DFT results

Compound; Space group; Method; Computed band gap [eV]
Y2Co3Ge; R-3m; MS2; 0.00